Compound	Space group	System	Theory	Result
Hf5C4N	R-3m	+1.2% biaxial strain in the (0001) plane	r2SCAN	lattice constant a 3.303 Å; lattice constant c 39.67 Å; density 12.68 g/cm³; mean distance to the nearest neighbour 2.291 Å; shortest distance from N to its first shell of neighbours 2.343 Å; longest distance from N to its first shell of neighbours 2.343 Å
Hf2In2O7	C2/m	-	PBE	lattice constant a 6.798 Å; lattice constant b 9.231 Å; lattice constant c 5.530 Å; density 6.792 g/cm³; mean distance to the nearest neighbour 2.001 Å; β of the conventional cell 100.2 °
SnSiGe2	R3m	-	PBEsol	lattice constant a 4.118 Å; lattice constant c 40.52 Å; density 4.890 g/cm³; mean distance to the nearest neighbour 2.476 Å; shortest distance from Sn to its first shell of neighbours 2.575 Å; longest distance from Sn to its first shell of neighbours 2.649 Å
CoSb2Te4	-	sheet	PBE	lattice constant a 4.116 Å; mean distance to the nearest neighbour 2.848 Å; height between the outermost atoms 10.46 Å; shortest distance from Sb to its first shell of neighbours 2.965 Å; longest distance from Sb to its first shell of neighbours 3.231 Å